With rev-vdW-DF2, we obtain for *Ru(CH2CHCHCH2)(CO)3 → *Ru(CH2CHCHCH)(CO)3 + *H on Ru(0001) predosed with oxygen to 10.1 atoms nm⁻² (1.59 nm² cell) (remark: this method missed its lab check on clean surfaces' barriers) an energy of the transition state relative to the gas-phase reactant of -0.55 eV and an energy of the transition state less that on the clean surface, both relative to the gas of 3.38 eV.